DFT results

F-terminated Si(100)-(2×1) (one F per dimer atom), one impact of a neutral 25 eV F atom, incident along the surface normal, aim point 0.1 Å from the topmost Si, trajectory 0.59 Å from F (1.5 Å above the top) and 0.10 Å from a top Si, T = 0 K
functional: r2SCAN meta-GGA
remark: not checked against measurements; one trajectory, not a mean
residual energy change of the relaxed slab with the F and everything it emitted, at rest, versus the pristine slab and the isolated projectile: -3.81 eV

rearranged form of bare β-Si3N4(0001), one impact of a neutral 5 eV Cl atom, incident along the normal, on a line that passes 1.78 Å from N 0.8 Å below the top and 0.46 Å from Si 1.9 Å below the top, slab at 0 K
functional: r2SCAN meta-GGA
remark: not checked against measurements; one trajectory, not a mean
residual energy change of the relaxed slab with the Cl and everything it emitted, at rest, versus the pristine slab and the isolated projectile: -3.30 eV